DFT results

formula & system & functional & H effective coordination number & average bond distance of H to its bonded neighbors [angstrom] \\
\hline
monoclinic (P21/c) HfO2 with Al on 3.12% of the cation sites and H on 1.56% of the anion sites & stress-free, one quasi-random Hf31AlO63H cell & r²SCAN+rVV10 & 2.3 & 2.109 \\